## monoclinic TlTeS in P2$_1$/c
DFT (PBEsol) results
density of states within about 0.4 eV of the Fermi energy: 0.324 states/eV per atom

## tetragonal CoNi$_{12}$Ag$_3$ in P4/mmm
r2SCAN meta-GGA results
E$_f$: 0.20 eV per atom

## monoclinic In$_3$Al$_2$AsSb$_4$ in C2
r2SCAN meta-GGA results
V/N: 31.2 A^3/atom

## trigonal CoNiW$_2$P$_4$ in P$\bar{3}$m1
r2SCAN meta-GGA results
V/N: 13.2 A^3/atom